DFT results

Compound, Symmetry, Case, Theory, Remark, Result
Ba2CaTeO6, Fm-3m, -, r²SCAN, -, heat capacity per unit mass at room temperature 0.380 J/(g K)
garnet-type Sr3In2Ge3O12, -, -, r²SCAN, -, average on-site force constant of Sr 142 N/m; average on-site force constant of In 262 N/m; average on-site force constant of Ge 542 N/m; average on-site force constant of O 221 N/m
andalusite-type Al2GeO5, -, n-type carriers, HSE06 + SOC, -, Seebeck coefficient S at room temperature and doping concentration 1e+18 cm⁻³ -381 uV/K; Seebeck coefficient S at room temperature and doping concentration 1e+19 cm⁻³ -192 uV/K; Seebeck coefficient S at room temperature and doping concentration 1e+20 cm⁻³ -58 uV/K
ordered Hg0.5Zn0.5O, "R-3m, no. 166", -, r2SCAN + SOC, "The undoped crystal's own electrons and holes change the coefficient by 10 μV/K or more up to 10¹⁸ per cm³ at 900 K, and the second set's often at heavier doping and lower temperature too. Those values hang on the gap, and on giving electrons and holes the same relaxation time. r2SCAN usually makes a gap too narrow. HSE06 gives these bands a gap of 2.28 eV", intrinsic a-axis conductivity per unit relaxation time (σa/τ) at T = 600 K 0.00019 ×10¹⁸ per Ω m s; intrinsic a-axis conductivity per unit relaxation time (σa/τ) at T = 900 K 0.013 ×10¹⁸ per Ω m s; intrinsic electrical conductivity in the c direction divided by the relaxation time at 600 K 0.00041 ×10¹⁸ per Ω m s; intrinsic electrical conductivity in the c direction divided by the relaxation time at 900 K 0.027 ×10¹⁸ per Ω m s
BaZnOSe, "Cmcm, no. 63", -, r²SCAN, -, maximum polar LO phonon wavenumber 625 cm^-1
AgSnSeF, "P4/nmm, no. 129", -, HSE06 + SOC, -, "thermopower S (undoped, T = 900 K) -152 uV/K"
SrZnAs2O7, "P2_1/c, no. 14", -, r²SCAN, without LO-TO splitting, highest optical phonon frequency at Γ 903 cm^-1
Ca2MnWO6, "P2_1/c, no. 14", -, r2SCAN+U, -, mean phonon frequency ⟨ω⟩ for Ca atoms 210 cm^-1; mean phonon frequency ⟨ω⟩ for Mn atoms 197 cm^-1; mean phonon frequency ⟨ω⟩ for W atoms 189 cm^-1; mean phonon frequency ⟨ω⟩ for O atoms 422 cm^-1